Experimentally, Bi0.5Sb1.5Te3 (alloy, R-3m) has a bulk modulus of 43.7 GPa (initial sample before powdering, 4 mass% excess Te, ultrasonic). Calculations on BiSb3Te6 (Pmc21) with r²SCAN+rVV10 yield a K0 of 24 GPa. Calculations on tantalum sulfide (Ta3S4) (P63/m) with r2SCAN yield a K0 of 103 GPa.